cubic Mn2CoAl (space group F-43m) | N12 (remark: doubtful) | frequency of the lowest Γ-point optical mode (negative values denote imaginary frequencies) 282.9 cm-1
orthorhombic Al3TaO7 (space group C2221) | DFT (PBEsol) | frequency of the lowest Γ-point optical mode (negative values denote imaginary frequencies) -265.5 cm-1 | mean electronic dielectric constant ε∞ 4.381 | direction-averaged n(0) 2.093
rhombohedral Ca3Sb2S4Te2 (space group R-3m), (0001)-plane biaxial strain: +1.5%, cell clamped out of plane | HSE06+D3(BJ) | frequency of the lowest Γ-point optical mode (negative values denote imaginary frequencies) 27.18 cm-1
tetragonal Nb4GaSi (space group I422), with the lattice vectors of Zr4GaSi | MACE-MPA-0 (machine-learned potential) | frequency of the lowest Γ-point optical mode (negative values denote imaginary frequencies) 78.53 cm-1
HfRhCo4 (space group F-43m) | DFT (r2SCAN) | frequency of the lowest Γ-point optical mode (negative values denote imaginary frequencies) 128.1 cm-1
Ga4P2BiSb (space group P-4m2) | DFT (PBEsol) | frequency of the lowest Γ-point optical mode (negative values denote imaginary frequencies) 36.57 cm-1
cubic Na2LiSb (space group F-43m) | DFT (PBEsol) | frequency of the lowest Γ-point optical mode (negative values denote imaginary frequencies) 108.0 cm-1 | birefringence (ne − no) 0.000
tetragonal zinc silicon nitride (space group I-42d), under biaxial strain of +2% in the (110) plane | DFT (PBEsol) | frequency of the lowest Γ-point optical mode (negative values denote imaginary frequencies) 170.9 cm-1 | mean electronic dielectric constant ε∞ 5.340 | direction-averaged n(0) 2.311 [experiment: ZnSiN2 (Pna21): refractive index = 2.205 (film, at 676.4 nm, along c, TE max guided mode, assumed to be n_z)]
monoclinic YIn2AlN4 (space group Pm) | SevenNet-l3i5 (machine-learned potential) | frequency of the lowest Γ-point optical mode (negative values denote imaginary frequencies) 90.85 cm-1
trigonal Cu2HfP2 (space group P-3m1), at 2 GPa | DFT (r2SCAN) | frequency of the lowest Γ-point optical mode (negative values denote imaginary frequencies) 114.3 cm-1
monoclinic TlAlPAs (space group Cm) | DFT (PBEsol) | frequency of the lowest Γ-point optical mode (negative values denote imaginary frequencies) 31.64 cm-1
rhombohedral ScZn2SbO6 (space group R3), uniaxial strain ε = +2.4% along [0001] | DFT (PBEsol) | frequency of the lowest Γ-point optical mode (negative values denote imaginary frequencies) 92.61 cm-1 | mean electronic dielectric constant ε∞ 4.719 | direction-averaged n(0) 2.172 | birefringence (ne − no) -0.009
hexagonal TiMo2SiC2 (space group P63/mmc) | PET-OMAD-S (machine-learned potential) | frequency of the lowest Γ-point optical mode (negative values denote imaginary frequencies) 78.89 cm-1
orthorhombic Mg3SrO4 (space group Cmmm) | DFT (PBEsol) | frequency of the lowest Γ-point optical mode (negative values denote imaginary frequencies) 134.3 cm-1
tetragonal CsLi2F3 (space group I4/mmm) | DFT (r2SCAN) | frequency of the lowest Γ-point optical mode (negative values denote imaginary frequencies) 104.3 cm-1 | mean electronic dielectric constant ε∞ 2.293 | direction-averaged n(0) 1.514 | birefringence (ne − no) -0.001
Ba2H3Br (space group P-3m1), on the lattice of Ba2H3I | DFT (r2SCAN) | frequency of the lowest Γ-point optical mode (negative values denote imaginary frequencies) 56.96 cm-1 | mean electronic dielectric constant ε∞ 3.740 | direction-averaged n(0) 1.934 | birefringence (ne − no) -0.094